Calculated properties

- B2 cobalt aluminide (Pm$\bar{3}$m, No. 221), +2% isotropic strain within the (111) plane: LDA volume 11.2 Å³/atom
- Cu3AuIn8 (Pm-3m): PET-OMAD-S (machine-learned potential) volume 21.1 Å³/atom